DFT results

compound	space group	system	theory	remark	result	observed
Sc2SbSe (11-20) surface	P-6m2	9.8 Å thick film	mBEEF	doubtful: it includes the strain energy of another functional's geometry	surface energy 0.89 J/m²	-
Zr3N4	R-3m	neutral N vacancy (4-fold site), 28-atom cell	r2SCAN+rVV10	-	calculated widest gap near the Fermi level 0.750 eV; calculated gap between filled and empty levels 0.000 eV	undoped Zr3N4 (cubic (c-Zr3N4), I-43d): band gap = 1.6 eV
KLa2TaO6	R3	Ti substituting for Ta, 1 in 4	HSE06 hybrid DFT	-	substitution energy 2.86 eV	-
ordered PdSe0.5Te0.5S	P1	-	rVV10	-	volume 22.6 Å³ per atom	-
Ti3MoGa2	P4/mmm	In substituting for Ga, 1 in 8	r2SCAN meta-GGA	-	density of states within about 0.4 eV of the Fermi level 0.648 states/eV per atom	-
ZrNbCGe	P-3m1	neutral Nb_{Ge}, supercell size: 32 atoms	r2SCAN meta-GGA	-	mean outward shift of the defect site's first shell of neighbours 0.036 Å; largest shift of a host atom 0.060 Å	-
Hf4TiCrC4	C2/m	neutral v_{C} (next to 1 Cr, 3 Hf and 2 Ti), 30-atom simulation cell, with respect to the elemental phases	HSE06 hybrid DFT	doubtful: it includes the strain energy of another functional's geometry	formation energy 2.16 eV	-
PtNiO2 (11-20) surface	R-3m	7.1 Å thick film	DFT (PBEsol)	not the ground state	magnetic moment 0.21 μB per atom	-